Simulation summary

With r²SCAN+rVV10, we obtain for RbScVF6 (Imma) a mean atomic volume of 16.4 Å3/atom.